Q: What does DFT-r2SCAN give for interstitially incorporated Mo in amorphous SiO2 (defect charge +1, energetically preferred site of each cell, arithmetic mean over cells) (remark: this method missed its lab check; a learned potential made the glass)?
A: The d_NN of Mo is 2.07 Å.

Q: What does r2SCAN with semicore states give for an O atom (bonded to 2 In and 1 Zn at 1.86 to 2.14 Å) in amorphous 2:3:1 indium-gallium-zinc oxide (no defects, quench #2) (remark: such values missed their lab check; a learned potential made the glass)?
A: The ¹⁷O quadrupolar coupling constant C_Q is 3.56 MHz.

Q: What does DFT-HSE06 give for Ge on Al's site next to a vacancy of O in alpha-Al2O3 [R-3c] (charge 0, spin 1/2, about C1 symmetry, nucleus: O with 3 Al at 1.82 to 1.93 Å and 1 Ge at 2.05 Å, 2.05 Å from the atom with the most spin)?
A: The principal component of A(¹⁷O) with the smallest absolute value is -79.3 MHz, the ¹⁷O HFC principal value A_ii (second largest in magnitude) is -79.4 MHz, the largest-magnitude principal value of the ¹⁷O hyperfine tensor is -116 MHz and the core-polarisation term of the isotropic ¹⁷O HFCC is 8.56 MHz.

Task: estimate the DD-RSH-CAM result for a Re substitutional on Ga in monoclinic gallium sesquioxide (at the 4i position with 6 O nearest neighbours at 2.00 Å on average) (remark: spin-orbit coupling matters here, and is left out; less sure for a partly filled d or f shell; the carriers may be the host's own; a charge may not be stable; the host's gap may be too wide).
Answer: transition level (+4/+3) above E_v 1.04 eV and transition level (+4/+3) below E_c 4.70 eV

Q: What does ωB97M-V/SMD//B3LYP-D4 give for Ti–O bond cleavage in Ti(OH)2F-OTi(OH)3 (a cluster model of TiO2) by HF together with H3O⁺ in aqueous solution (pathway with the new ligand coordinating to the metal first, 3 additional explicit waters, preformed etchant complex at 1 mol/L) (remark: this method missed its lab check; the metal has fewer neighbors than in many solids, so may react far more easily than its film; the metal may hold too few waters; ωB97M-V's barriers on metals are below measured ones; forms with a further bridge, which can be much lower, were left out)?
A: The ΔG‡ at 25 °C (maximum rise in G from the reactants or any prior minimum) is 62.3 kJ mol⁻¹ and the log10 of the per-bond transition state theory rate in s⁻¹ at 25 °C with 1 M preformed etchant complex is 1.9.

Q: What does DFT-r2SCAN give for S substituting for Sc at the Al3Sc(111)/N-terminated WC-type TaN(0001) coincidence interface (area per solute 0.87 nm², supercell with 1:4 surface cells, rotation angle 0°, in-plane strains in TaN of -1.6% and -1.6%) (remark: this method missed its lab check; an idealized interface, with no sites tried inside the TaN; the conductor would break within itself first; the fracture surfaces are metastable)?
A: The change in ideal work of separation per segregant atom, Rice-Wang thermodynamic model, segregant on the Al3Sc fracture surface (negative if embrittling) is -1.22 eV and the solute effect on work of separation, ΔW_sep per unit area, solute on the Al3Sc cleavage surface is -0.23 J/m².

Task: estimate the LAK on r2SCAN geometries result for an O atom (bonded to 3 In and 1 Zn; 3.00 Å from the defect) at an O vacancy holding one H (charge -1; as H on metal; the missing O was bonded to 2 In and 2 Zn; nearest metals In at 1.6 Å, In at 1.9 Å, In at 2.5 Å, Zn at 2.5 Å and Zn at 2.8 Å) in amorphous 5:1:6 indium-gallium-zinc oxide (remark: such values missed their lab check; a learned potential made the glass; it may ionize in a larger cell; metals trap two of the electrons, and in HSE06 such forms are almost never as stable as charge +1; includes a lasting rearrangement of the glass; the sign means little, as η is near 1).
Answer: ¹⁷O quadrupolar coupling constant C_Q 2.40 MHz

Task: estimate the HISS result for defect complex of an oxygen vacancy and an added nitrogen atom near the a-Al2O3/a-InGa3Zn2O8 heterointerface (1.2 angstroms inside the Al2O3 (amorphous) from interface 1) (remark: one site in one model; a nearby site is lower; a lower state of another sort isn't counted; includes a wider rearrangement of the stack; a lower structure may be missing; not checked against measurements).
Answer: nitrogen binding energy (positive when bound, relative to the free atom) for a charge-conserving reaction at q = +2 2.06 eV, N binding energy with E_F at the valence band edge of a-InGa3Zn2O8 (free-atom reference, positive = bound) 3.81 eV and energy gain on capture of a free N atom (positive if bound), Fermi level at the centre of the a-InGa3Zn2O8 gap 2.06 eV

Task: estimate the harmonic transition-state theory on RPBE//rev-vdW-DF2 result for the reaction Al(EtCp)(CH3)* → Al(CH3)* + (EtCp)* on Al-terminated RuAl(100) (remark: only an estimate, as no saddle converged).
Answer: log10 of the forward rate constant in s⁻¹ at 200 °C 4.8, log10 of the forward rate constant in s⁻¹ at 300 °C 6.3, log10 of the forward rate constant in s⁻¹ at 400 °C 7.4 and common logarithm of the rate constant of the back reaction in s⁻¹ per site, at 300 °C and unit coverages 5.6

Q: What does r2SCAN on HSE06 geometries give for a C substitutional on N in h-boron nitride [P6_3/mmc] (at the measured lattice, charge 0, spin 1/2, about D3h symmetry, nucleus: B with 3 N at 1.44 to 1.45 Å, 3.85 Å from the atom with the most spin, mean of 6 alike) (remark: in a test radical the isotropic part was over 25% off the all-electron value)?
A: The ¹¹B Fermi contact term A_iso is -1.87 MHz and the b(¹¹B) (A∥ = a + 2b) is 0.38 MHz.

Q: What does PBEsol on r2SCAN geometries give for an extra Ga atom in phosphosilicate glass with one P to eight Si (charge state +1, E_F at midgap, averaged over the lowest-energy site of each cell) (remark: not checked against measurements; the glass is a bond-switching model)?
A: The solution energy with respect to elemental bulk Ga is 0.62 eV and the solution energy referenced to the isolated Ga atom is -2.44 eV.

Task: estimate the DFT-HSE06 result for B on Al's site in wurtzite AlN [P63mc] (in its lowest form at each charge) (remark: not checked against measurements).
Answer: thermodynamic transition level ε(+1/0) relative to the valence band maximum at a hydrostatic volumetric strain of -1.5% 0.394 eV, thermodynamic transition level ε(+1/0) relative to the valence band maximum at a hydrostatic volumetric strain of +1.5% 0.616 eV, defect level E(+1/0) − E_v, (001) biaxial strain of -2% 0.417 eV, defect level E(+1/0) − E_v, (001) biaxial strain of +2% 0.618 eV, defect level E(+1/0) − E_v in the most stable orientation, uniaxially stressed along [100] to -1% strain 0.541 eV and defect level E(+1/0) − E_v in the most stable orientation, uniaxially stressed along [100] to +1% strain 0.549 eV